## InZnAgTi in P4mm, Sn on the In site (Sn_In), 1 of 8 replaced
DFT (r2SCAN) results
substitution energy: 0.2 eV